{"compound": "one Pt atom on free-standing graphene with a four-atom hole (one C and its three neighbours)", "system": "where it lands", "method": "r²SCAN+rVV10", "Bader charge of Pt [e]": 0.44, "Hirshfeld moment of Pt [μB]": 0.00, "net spin moment [μB]": 0, "shortest Pt-C distance [Å]": 2.06}
{"compound": "hydroxylated monoclinic HfO2(-111), with 2.3 terminal OH and 2.3 bridging OH per nm²", "system": "Si atom (bonded to N and 3 C) of intact adsorbed trimethyl(pyrrolidino)silane, coverage 0.76 per nm²", "method": "r²SCAN on r²SCAN+rVV10 geometries", "Bader charge of Si (ground state) [e]": 2.84, "Bader charge of Si (with the core hole, counting its charge) [e]": 2.00, "adsorbate's gain of Bader electrons with the core hole (which overstates the charge transfer)": 0.11}
{"compound": "gas-phase Zn(O2CH)⁺ production via e⁻ + Zn(O2CH)2 → Zn(O2CH)⁺ + O2CH + 2e⁻", "method": "PBE0-D3(BJ)//ωB97X-D3(BJ)", "remark": "not checked against measurements", "thermochemical threshold energy at 0 K [eV]": 12.61}
{"compound": "clean Cu(111) surface", "system": "C atom (bonded to 3 H and Si) of intact adsorbed SiH3Me, areal coverage of 1.14 per square nanometer", "method": "r²SCAN+rVV10", "bond length C-H [Å]": 1.09, "bond length C-Si [Å]": 1.87, "height above the adsorbate-free surface's top heavy atom [Å]": 3.2}
{"compound": "NH-terminated TiN(111) (a full NH monolayer on the sites of the next N layer)", "system": "reaction N-H* + HfCl4 → N-HfCl3* + HCl, in-plane cell area 0.93 nm²", "method": "optB88-vdW//r²SCAN+rVV10", "remark": "not checked against measurements", "reaction energy (from the separated reactants to the adsorbed products) [eV]": -1.57, "reaction energy (from the separated reactants to the separated products) [eV]": -1.11, "desorption energy of the gaseous product [eV]": 0.46}
{"compound": "clean W(110) surface", "system": "tetrakis(ethylmethylamido)hafnium adsorbed on a full inhibitor layer of aniline (bound by aniline → C6H6N* + ½ H2; 2.0 per nm²), in-plane cell area 1.48 nm²", "method": "transition-state theory on rev-vdW-DF2//r²SCAN+rVV10", "remark": "not checked against measurements; with estimated vibrations", "Arrhenius activation energy of molecular desorption (250 °C) [eV]": 0.87, "log10 of the rate constant of molecular desorption in s⁻¹ (150 °C)": 10.0, "log10 of the rate constant of molecular desorption in s⁻¹ (250 °C)": 12.1}
{"compound": "sapphire (Al2O3)", "system": "ruthenium substituting for aluminum (Ru(Al)), N↑ − N↓ equivalent to 1 μB at q = -2 and 2 μB at q = -3, higher-lying local minimum at q = -2", "method": "HSE06", "remark": "one charge is never the lowest (negative U); such values missed their lab check", "relaxation energy (charge -2, from the geometry of charge -3) [eV]": 1.84, "Huang Rhys factor (charge -2, from the geometry of charge -3)": 52, "effective phonon energy (charge -2, along the -2/-3 configuration coordinate) [meV]": 30, "relaxation energy (charge -3, from the geometry of charge -2) [eV]": 1.91, "Huang Rhys factor (charge -3, from the geometry of charge -2)": 57, "effective phonon energy (charge -3, along the -2/-3 configuration coordinate) [meV]": 28}
{"compound": "aqueous conversion of [Co(C4H4O5)(H2O)3] (octahedral, quartet, ligand bound by 1 alcohol OH and 2 carboxyl O, protonated at coordinated alcohol O) to [Co(C4H4O5)(H2O)4] (octahedral, quartet, ligand bound by 2 carboxyl O, protonated at alcohol O)", "system": "balanced by liquid water; ligand, in any protonation state: L-malate", "method": "ωB97M-V/SMD//B3LYP-D4 with no outer waters", "remark": "not checked against measurements", "standard Gibbs energy change at 25 °C [kJ/mol]": 20.3}
{"compound": "cubic BAs", "space_group": "F-43m", "system": "full screw dislocation, slip vector 1/2⟨110⟩, dislocation line ∥ ⟨110⟩, minimum-energy core of those found, 17 Å between the two cores of the dipole", "method": "dielectric-dependent r²SCAN hybrid on r²SCAN geometries", "remark": "not checked against measurements; a split core, whose energy depends on the cell; the lowest core is split in two, so its energy depends on the cell", "line energy (core and elastic parts) [eV/Å]": 1.423}
{"compound": "orthorhombic LaPt", "space_group": "Cmcm", "system": "(011) single crystal, transport along [100], fully diffuse surface scattering (p = 0)", "method": "r²SCAN + a Boltzmann size-effect model", "remark": "not checked against measurements; its bulk resistivity comes from a calculation that missed its lab check", "thin-film resistivity at 295 K (5 nm thick) [μΩ cm]": 29.7, "thin-film resistivity at 295 K (10 nm thick) [μΩ cm]": 24.3, "thin-film resistivity at 295 K (20 nm thick) [μΩ cm]": 21.6}
{"compound": "4H-SiC", "system": "manganese substituting for silicon (Mn(Si)), hexagonal Si site, spin moment 2 μB in charge state +1 and 3 μB in charge state 0", "method": "HISS", "remark": "this method missed its lab check", "transition level above valence band (+1/0) [eV]": 1.11, "transition level below conduction band (+1/0) [eV]": 2.57}
{"compound": "OsAl", "space_group": "Pm-3m", "method": "r²SCAN", "remark": "not checked against measurements; uses lower magnetic states in which it wasn't relaxed", "Schottky defect formation energy per formula unit (defects far apart) [eV]": 5.01, "antisite pair formation energy (defects far apart) [eV]": 2.01, "Os Frenkel pair formation energy (defects far apart) [eV]": 7.77, "Al Frenkel pair formation energy (defects far apart) [eV]": 9.39}
{"compound": "the reaction CH3I* → CH3* + I* on Si-terminated TaSi2(10-12)", "method": "RPBE//rev-vdW-DF2", "remark": "not checked against measurements; the surface itself rearranges", "reaction energy (each species adsorbed separately) [eV]": -1.29}
{"compound": "the reaction SiHOC(CH3)(CHC(CH3)(O))* → acac* + SiH* on Mo(111)", "system": "acac: acetylacetonate", "method": "r²SCAN+rVV10//rev-vdW-DF2", "remark": "the same calculation in rev-vdW-DF2 missed its lab check; the barrier may be far too high, as the path may not begin at the reactant's lowest pose; no saddle, as the path falls straight to the products", "energy of the proposed path's top above the adsorbed reactant [eV]": 0.45}
{"compound": "aqueous oxidation of the Ge-Si bond of GeH-Si at a corner of a ten-atom cage cut from silicon and capped with H, as on a (111) face, with Si elsewhere (a cluster model of SiGe) by HO2⁻", "system": "stepwise oxidation mechanism, 3 additional explicit waters, etchant concentration 1 mol/L", "method": "PBE0-D3(BJ)/SMD//B3LYP-D4", "remark": "this method missed its lab check", "Gibbs energy of the reactant complex relative to the separated reactants (25 °C) [kJ/mol]": 35.4, "Gibbs energy of the first transition state relative to the separated reactants (Si-O forms, 25 °C) [kJ/mol]": 45.5, "Gibbs energy of the intermediate relative to the separated reactants (with the bond whole, 25 °C) [kJ/mol]": 10.5, "Gibbs energy of the second transition state relative to the separated reactants (Ge-O forms, Ge-Si breaks and O-O breaks, 25 °C) [kJ/mol]": 38.7, "Gibbs energy of the product complex relative to the separated reactants (25 °C) [kJ/mol]": -366.9}
{"compound": "β-Si3N4", "space_group": "P63/m", "system": "germanium–hydrogen defect pair (Ge(Si)–H(i)), charge +1, C1 symmetry, local vibrational mode: the 3rd highest of 4, a bend or wag of H across its bond to N", "method": "HSE06 at r²SCAN's lattice", "harmonic wavenumber [cm-1]": 1372}
{"compound": "the reactant complex of the gas-phase ligand exchange HfCl4 + Zn(C2H5)2 → Hf(C2H5)Cl3 + Zn(C2H5)Cl", "system": "singlet", "method": "PW6B95-D3(BJ)//ωB97X-D3(BJ)", "remark": "not checked against measurements", "enthalpy at 298 K relative to the separated reactants [kJ/mol]": -32.5}
{"compound": "otherwise H-covered Si(001)-2×1 with rebonded SB steps", "system": "reaction GaCl3(g) → GaCl2* + Cl* (dissociative adsorption) at two neighbouring rebonded atoms at a step's foot (bare Si and bare Si), 4.73 nm² cell", "method": "r²SCAN+rVV10", "zero-point correction to the reaction energy (from the separated reactants to the product) [eV]": 0.03}
{"compound": "gaseous SiCl2(NMe2)", "system": "name: dichloro(dimethylamido)silicon", "method": "binary-encounter-Bethe (BEB) theory on Hartree-Fock orbitals with an ωB97M-V threshold", "remark": "not checked against measurements", "electron-impact ionization rate coefficient (Maxwellian electrons, kT = 2 eV) [m³/s]": 4.8e-16, "electron-impact ionization rate coefficient (Maxwellian electrons, kT = 3 eV) [m³/s]": 3.4e-15, "electron-impact ionization rate coefficient (Maxwellian electrons, kT = 5 eV) [m³/s]": 2.1e-14, "electron-impact ionization rate coefficient (Maxwellian electrons, kT = 10 eV) [m³/s]": 1.1e-13}
{"compound": "LuAgSi", "space_group": "P-62m", "system": "r2SCAN structure", "method": "PBEsol + Boltzmann transport with a constant mean free path", "remark": "not checked against measurements", "transverse orbital magnetoresistance Δρ/ρ (averaged over three axes, with field times mean free path at 100 T nm) [%]": 2.0, "transverse orbital magnetoresistance Δρ/ρ (averaged over three axes, with field times mean free path at 1000 T nm) [%]": 78, "longitudinal orbital magnetoresistance Δρ/ρ (averaged over three axes, with field times mean free path at 100 T nm) [%]": 0.56, "longitudinal orbital magnetoresistance Δρ/ρ (averaged over three axes, with field times mean free path at 1000 T nm) [%]": 13}
{"compound": "gaseous IrF2⁺", "system": "quintet, cation of: iridium difluoride", "method": "ωB97X-D3(BJ)", "Hirshfeld charge on the Ir atom [e]": 1.15, "Hirshfeld charge on each F atom [e]": -0.08, "Hirshfeld spin population on the Ir atom": 3.30, "Hirshfeld spin population on each F atom": 0.35}
{"compound": "an O vacancy in amorphous In-Ga-Zn oxide (In:Ga:Zn = 2:1:1)", "system": "171-atom sample no. 8", "method": "HSE06", "remark": "a learned potential made the glass; not checked against measurements", "long-range migration barrier from the deepest site (charge +2) [eV]": 1.61}
{"compound": "(101) face of α-cristobalite (SiO2) bearing 4.9 single silanols (≡Si–OH) per square nanometre", "system": "reaction O-H* + AlMe2(OiPr) → O-AlMe2* + iPrOH (first ligand exchange), A_cell = 1.63 nm²", "method": "rev-vdW-DF2//r²SCAN+rVV10", "remark": "not checked against measurements", "adsorption energy before reaction (negative if bound) [eV]": -1.46, "reaction energy (from the separated reactants to the separated products) [eV]": -0.71, "reaction energy (from the separated reactants to the separated products, at the best site found) [eV]": -1.00, "reaction energy (from the separated reactants to the adsorbed products, before desorption) [eV]": -1.98, "desorption energy of the gaseous product [eV]": 1.27}
{"compound": "Ti-doped m-HfO2 (P21/c), 6.25 cat% Ti", "system": "coherent with the (111) plane of the polar phase at +1% biaxial strain, in its own most stable orientation, one SQS supercell (Hf30Ti2O64)", "method": "r²SCAN+rVV10", "remark": "the monoclinic phase is strongly distorted", "volume per cation site [Å³]": 34.99, "mean in-plane stress (positive if tensile) [GPa]": 4.7}
{"compound": "amorphous In-Zn-O with In:Zn = 1:1", "system": "O atom (neighbours Zn at 1.97 Å (which has 3 O), In at 2.08 Å (5 O), In at 2.11 Å (5 O), Zn at 2.30 Å (5 O); 2.43 Å from the defect) at an O vacancy holding one H (charge +1; as H on metal; the missing O was bonded to 1 In and 3 Zn; nearest metals Zn at 1.9 Å, Zn at 2.0 Å, Zn at 2.1 Å, Zn at 2.7 Å and In at 3.0 Å)", "method": "r²SCAN ΔSCF", "remark": "not checked against measurements; a learned potential made the glass; includes a lasting rearrangement of the glass; without the cell's charged background, about 0.2 eV higher per unit of positive charge", "core-level O 1s binding-energy shift (relative to its element's mean in the defect-free film) [eV]": 0.32}
{"compound": "cleavage of the GaCl2–NH2 bond in gas-phase GaCl2(NH2)", "method": "ωB97M-V//ωB97X-D3(BJ)", "remark": "not checked against measurements", "bond dissociation energy at 0 K [eV]": 3.67}
{"compound": "the gas-phase reaction SnCl3(NHiPr) → SnCl3(NH2) + propene", "method": "transition-state theory on PBE0-D3(BJ)", "remark": "not checked against measurements", "log10 of the high-pressure rate constant in s⁻¹ (200 °C)": -15.6, "log10 of the high-pressure rate constant in s⁻¹ (300 °C)": -10.5, "log10 of the high-pressure rate constant in s⁻¹ (400 °C)": -6.9}
{"compound": "the gas-phase reaction Ta(tBu)Cl4 → TaCl4 + tBu", "method": "CCSD(T)//PBE0-D3(BJ)", "bond dissociation enthalpy at 298 K [kJ/mol]": 187.8}
{"compound": "ruthenium cluster (n = 6) on a bare IrO2(110) substrate", "system": "before reaction with the surface", "method": "RPBE", "remark": "the same calculation in r2SCAN+rVV10 missed its lab check; may include a change of the surface itself; the thin slab distorts", "energy of the heaped or upright form less the flat-lying form [eV]": -1.82}
{"compound": "amorphous oxide with a metal composition of In:Ga:Zn = 1:3:2", "system": "Zn atom (bonded to 4 O; 3.36 Å from the defect) at an O vacancy holding one H (charge -1; as H on metal; the missing O was bonded to 1 In and 2 Ga; nearest metals Ga at 1.5 Å, Ga at 1.7 Å, In at 2.7 Å, Zn at 3.1 Å and In at 3.5 Å)", "method": "r²SCAN", "remark": "such values missed their lab check; a learned potential made the glass; metals trap two of the electrons, and in HSE06 such forms are almost never as stable as charge +1", "quadrupole coupling C_Q of ⁶⁷Zn [MHz]": 51.6, "field-gradient asymmetry η": 0.43}
{"compound": "Y-doped wurtzite Al0.75Sc0.25N with Y on 16.7% of cation sites", "system": "(0001) film, -3% biaxial strain, one Al28Sc12Y8N48 SQS", "method": "r²SCAN", "remark": "not checked against measurements", "lattice constant a [Å]": 3.253, "lattice constant c [Å]": 5.263}
{"compound": "thermal atomic layer deposition of NbSi2 from Nb(CH3O)5 followed by SiH4 on the Si-terminated NbSi2(10-12) surface", "system": "doses: 10 Pa for 2 s then 100 Pa for 10 s, with 5 s purges", "method": "a mean-field microkinetic model on RPBE//rev-vdW-DF2 (worse than guessing on published processes)", "remark": "this model missed its lab check; growth from the precursor alone may be false; the model has no sink for the precursor's carbon, so any that stays limits growth; saturation is unsure, as dense layers rebuild the surface; no growth of NbSi2; that may be false, as this functional puts deposition too far uphill", "net Nb growth per cycle (400 °C) [atoms/nm²]": 0.00, "net Si growth per cycle (400 °C) [atoms/nm²]": 0.00}